DFT results

| Formula | Symmetry | Method | Atomic volume [Å3/atom] |
|---|---|---|---|
| cubic PbFe3 | #225 | MACE-MPA-0 (machine-learned potential) | 14.7 |